First-principles data

r2SCAN gives Pd2HfSn (Pmmn, No. 59) a magnitude of C_Q(Hf) of 575 MHz, a position of the highest-frequency peak in the hafnium NQR spectrum of 122 MHz, a V_zz(Sn) of -11.2 ×10²¹ V/m² and an EFG asymmetry parameter η at the Sn site of 0.04.